a Ga dangling bond (backed by two As and one O) with Si in place of the Ga near the interface of Al2O3 on Ga-terminated GaAs(001), 0.5 Å into the GaAs from interface 2, the lower cation-terminated (001) face of GaAs against Al2O3 by TASK (remark: one site in one model; one charge is only metastable; the same calculation in HSE06 missed its lab check) -> transition level above valence band of GaAs (+2/+1) -0.33 eV, transition level above valence band of GaAs (0/-2) 1.77 eV
arsenic vacancy near the interface of (110)-oriented GaAs with HfO2, d = 7.1 Å from interface 1 on the GaAs side, upper GaAs (110) face contacting HfO2, 4×Ga coordination by HSE06 (remark: one site in one model; one charge is only metastable; this method missed its lab check) -> transition level above valence band of GaAs (+3/+1) -0.12 eV, transition level below conduction band of GaAs (+3/+1) 1.37 eV, transition level above valence band of amorphous HfO2 (+3/+1) 3.28 eV, transition level below conduction band of amorphous HfO2 (+3/+1) 2.28 eV, transition level above valence band of GaAs (+2/+1) -0.32 eV, transition level below conduction band of GaAs (+2/+1) 1.57 eV